Calculated properties

Calculations on W₃PN₂ (No. 155) with WC (remark: doubtful: it includes the strain energy of another functional's geometry) yield a ΔE_mix vs. P6̄m2 WN and P6̄m2 WP of 263.1 meV per atom.

With rSCAN, we obtain for W₆P₅N (No. 189) (remark: doubtful: it includes the strain energy of another functional's geometry) a ΔE_mix vs. P6̄m2 WN and P6̄m2 WP of 121.7 meV per atom.